When an O atom (bonded to 2 Ga; to 3 Ga without the defect; 2.61 Å from the defect) at interstitial H (charge +1; as a hydroxyl; nearest metals Ga at 2.4 Å, Ga at 2.4 Å, Ga at 2.6 Å, Ga at 2.9 Å and Ga at 2.9 Å) in non-crystalline Ga-Zn oxide of metal composition Ga:Zn = 2:1 is calculated with r2SCAN (remark: not checked against measurements; a learned potential made the glass; includes a lasting rearrangement of the glass; without the cell's charged background, about 0.2 eV higher per unit of positive charge; with the core hole its sign may differ), the initial-state oxygen 1s core-electron binding energy minus its mean value in the film without defects is -0.75 eV and the initial-state contribution to the O 1s binding energy shift, referenced to the same atom with no defect present is -0.96 eV.